harmonic transition-state theory on RPBE//rev-vdW-DF2 predicts that the reaction Hf(N(CH3)2)4(NH)* → Hf(N(CH3)2)4* + NH* on Hf/N-terminated HfN(100) (remark: the program warned about an electronic state) has a lg(k_fwd/s⁻¹) at 200 °C of -7.2, a lg(k_fwd/s⁻¹) at 300 °C of -3.7, a lg(k_fwd/s⁻¹) at 400 °C of -1.1 and a log10 of the backward rate constant in site⁻¹ s⁻¹ at 300 °C and unit coverages of 8.5.
harmonic transition-state theory on optB88-vdW//rev-vdW-DF2 gives the reaction SiN(CH3)2* → N(CH3)2* + Si* on Si-terminated NiSi2(111) (remark: the same calculation in rev-vdW-DF2 missed its lab check on barriers) a lg(k_fwd/s⁻¹) at 200 °C of 7.3, a lg(k_fwd/s⁻¹) at 300 °C of 8.3, a lg(k_fwd/s⁻¹) at 400 °C of 9.1 and a log10 of the backward rate constant in site⁻¹ s⁻¹ at 300 °C and unit coverages of 5.6.
harmonic transition-state theory on rev-vdW-DF2 gives acac* + O* → CH3C(O)CC(CH3)O* + OH* on the Mo(110) surface (acac: acetylacetonate) (remark: this method missed its lab check on barriers) a log10 of the site-normalized forward rate constant in s⁻¹ at unit coverages, 200 °C of -2.0, a log10 of the site-normalized forward rate constant in s⁻¹ at unit coverages, 300 °C of 0.7, a log10 of the site-normalized forward rate constant in s⁻¹ at unit coverages, 400 °C of 2.6 and a log10 of the backward rate constant in site⁻¹ s⁻¹ at 300 °C and unit coverages of 5.1.
harmonic transition-state theory on r²SCAN+rVV10//rev-vdW-DF2 gives the reaction CH2NH2* → CHNH2* + H* on Ni(111) (remark: the same calculation in rev-vdW-DF2 missed its lab check on barriers) a lg(k_fwd/s⁻¹) at 200 °C of 8.5, a lg(k_fwd/s⁻¹) at 300 °C of 9.2, a lg(k_fwd/s⁻¹) at 400 °C of 9.8 and a log10 of the backward rate constant in site⁻¹ s⁻¹ at 300 °C and unit coverages of 8.0.
harmonic transition-state theory on r²SCAN+rVV10//rev-vdW-DF2 gives the reaction Al(C2H5)3* → Al(C2H5)2* + C2H5* on Al/Ni-terminated NiAl(110) precovered with 3.2 C2H5 per nm² (in-plane cell area 0.94 nm²) (remark: the same calculation in rev-vdW-DF2 missed its lab check on clean surfaces' barriers; the saddle has no imaginary mode on a rigid slab; may be too fast, as any rise to the separated fragments isn't counted) a lg(k_fwd/s⁻¹) at 200 °C of 10.0, a lg(k_fwd/s⁻¹) at 300 °C of 10.5, a lg(k_fwd/s⁻¹) at 400 °C of 10.8 and a log10 γ (reaction probability per gas-phase collision with the surface, no blocking by the layer, 300 °C) of 0.0.
harmonic transition-state theory on rev-vdW-DF2 predicts that the reaction of adsorbed AlH(CH3)2Cl with adsorbed TiCl3 to give adsorbed Al(CH3)2Cl and adsorbed TiHCl3 on Al-terminated γ-TiAl(110) (remark: this method missed its lab check on barriers; a bond is so stretched that an adsorbate may be little more than its pieces; the barrier may be far too high, as the path may not begin at the reactant's lowest pose; the path may not begin at the reactant's pose; no saddle, as the path falls straight to the products) has a log10 of the site-normalized forward rate constant in s⁻¹ at unit coverages, 200 °C of 7.0, a log10 of the site-normalized forward rate constant in s⁻¹ at unit coverages, 300 °C of 8.0 and a log10 of the site-normalized forward rate constant in s⁻¹ at unit coverages, 400 °C of 8.7.
harmonic transition-state theory on rev-vdW-DF2 predicts that the surface reaction BHF_ads → BH_ads + F_ads on single-crystal Rh(211) (remark: this method missed its lab check on barriers; a lower path, on which other bonds change too, may exist) has a lg(k_fwd/s⁻¹) at 200 °C of 2.9, a lg(k_fwd/s⁻¹) at 300 °C of 4.5, a lg(k_fwd/s⁻¹) at 400 °C of 5.6 and a log10 of the backward rate constant in site⁻¹ s⁻¹ at 300 °C and unit coverages of 1.3.
harmonic transition-state theory on RPBE//rev-vdW-DF2 predicts that the surface reaction Si3H8(ads) → SiH3SiHSiH3(ads) + H(ads) on C49-TiSi2(021) with Si termination (lattice parameters a < c < b) (remark: an adsorbate has partly split; further bonds break past the saddle; the reactant is unbound in this method, so this means little) has a lg(k_fwd/s⁻¹) at 200 °C of 12.0, a lg(k_fwd/s⁻¹) at 300 °C of 12.1 and a lg(k_fwd/s⁻¹) at 400 °C of 12.1.
harmonic transition-state theory on optB88-vdW//rev-vdW-DF2 gives the reaction RuH2(PF3)4* + H* → RuH(PF3)4* + H2* on Ru/Si-terminated CsCl-type RuSi(110) (remark: the same calculation in rev-vdW-DF2 missed its lab check on barriers; only an estimate, as no saddle converged) a log10 of the site-normalized forward rate constant in s⁻¹ at unit coverages, 200 °C of 8.8, a log10 of the site-normalized forward rate constant in s⁻¹ at unit coverages, 300 °C of 9.5, a log10 of the site-normalized forward rate constant in s⁻¹ at unit coverages, 400 °C of 10.0 and a log10 of the backward rate constant in site⁻¹ s⁻¹ at 300 °C and unit coverages of 10.0.
harmonic transition-state theory on r²SCAN+rVV10//rev-vdW-DF2 predicts that SiI3N(CH3)2(ads) → SiI2N(CH3)2(ads) + I(ads) on Si-terminated Mo3Si(110) (remark: the same calculation in rev-vdW-DF2 missed its lab check on barriers; an adsorbate has partly split; DFT didn't follow the whole path) has a lg(k_fwd/s⁻¹) at 200 °C of 10.6, a lg(k_fwd/s⁻¹) at 300 °C of 11.2 and a lg(k_fwd/s⁻¹) at 400 °C of 11.6.
harmonic transition-state theory on rev-vdW-DF2 predicts that the elementary step CH3N* → CH3* + N* at the Ni/Si-terminated (111) surface of NiSi (remark: this method missed its lab check on barriers) has a lg(k_fwd/s⁻¹) at 200 °C of -8.7, a lg(k_fwd/s⁻¹) at 300 °C of -4.8, a lg(k_fwd/s⁻¹) at 400 °C of -2.1 and a log10 of the backward rate constant in site⁻¹ s⁻¹ at 300 °C and unit coverages of -9.6.
harmonic transition-state theory on optB88-vdW//rev-vdW-DF2 predicts that the surface reaction SiF2CH3_ads → CH3_ads + SiF2_ads over Ru(0001) (remark: the same calculation in rev-vdW-DF2 missed its lab check on barriers) has a lg(k_fwd/s⁻¹) at 200 °C of 8.6, a lg(k_fwd/s⁻¹) at 300 °C of 9.3, a lg(k_fwd/s⁻¹) at 400 °C of 9.7 and a log10 of the backward rate constant in site⁻¹ s⁻¹ at 300 °C and unit coverages of 7.2.